NbWS4 (space group Cm), sheet, 2 layers by PBE+D3(BJ) -> workfunction 5.92 eV
MnFeB₂ (space group #26) by MACE-MPA-0 (machine-learned potential) -> compression modulus 197 GPa